1. BaInAlTe4 in P4/nbm, (101) surface, 8.1 Å film: r2SCAN meta-GGA electron affinity 3.8 eV
2. CuAl2-type Cr2B, (101)-oriented surface, 9.8 Å film: HSE06 hybrid DFT density of states within about 0.2 eV of the Fermi level 0.544 states/eV per atom
3. TlZnCl3 in C2/m, no. 12: PET-MAD-S 1.6 (machine-learned potential) formation energy -1.3 eV/atom
4. Ta5Cu in C2/m, no. 12, (110)-oriented surface, 6.4 Å film: HSE12s (remark: doubtful: it includes the strain energy of another functional's geometry) surface energy 2.8 J/m2
5. MoIr2 in I41/amd, no. 141, (001)-oriented surface, 5.8 Å film: r2SCAN meta-GGA mean distance to the nearest neighbour 2.695 Å, distance between the film's outermost nuclei 3.887 Å, shortest distance between two atoms 2.670 Å
6. CrHfAs2 in P-3m1, no. 164: DFT (PBEsol) density of states within about 0.4 eV of the Fermi level 0.482 states/eV per atom, largest spin moment on one atom 2.565 μB
7. Zr3V2C5 in R-3m, no. 166, hafnium atom occupying a zirconium lattice site (site 2 of 2), 1 in 12: DFT (PBEsol) (remark: doubtful: the cell isn't fully relaxed) density of states within about 0.4 eV of the Fermi level 0.382 states/eV per atom
8. Ti2GeO6 in C2/c, no. 15, (110)-oriented surface, 7.7 Å film: DFT-LDA theoretical band gap 3.5 eV
9. CaMnIn5 in P4/mmm, no. 123, neutral indium vacancy (12-fold site), 28-atom cell, from the pure elements: PET-OMat-S (machine-learned potential) formation energy 0.9 eV
10. Zr6C3O2 in C2/m, no. 12, (110)-oriented surface, 4.7 Å film: BEEF-vdW density of states within about 0.2 eV of the Fermi level 0.722 states/eV per atom
11. Mg3La4Co2 in P2/m, no. 10, neutral lanthanum vacancy (15-fold site), 36-atom cell: r2SCAN meta-GGA density of states within about 0.4 eV of the Fermi level 0.842 states/eV per atom
12. Ca2ZnCu11Ge4 in I4/mmm, no. 139: HSE06 hybrid DFT volume 15 Å³/atom
13. Ta2MoAlN2 in P4/nmm, neutral Ta vacancy (site 2 of 2), 48-atom cell, from the pure elements: MS-PBEl (remark: doubtful: it includes the strain energy of another functional's geometry) formation energy -0.5 eV
14. Ru4Al3B2 in P4/mmm, no. 123, neutral aluminum vacancy (next to 4 Al, 2 B and 8 Ru), 36-atom cell, from the pure elements: N12 (remark: doubtful: it includes the strain energy of another functional's geometry) formation energy 3.4 eV
15. Cr3Si-type Mo3Pt, palladium atom occupying a molybdenum lattice site, 8.33% Pd: optPBE-vdW (remark: doubtful) density of states within about 0.4 eV of the Fermi level 0.871 states/eV per atom
16. In5Al2As4Sb3 in Cm, no. 8, neutral arsenic on the antimony site (next to 4 In), 28-atom cell, from the pure elements: DFT (PBEsol) (remark: doubtful: it relaxed to a cell whose proportions differ from the given one's by over 8%) formation energy -0.3 eV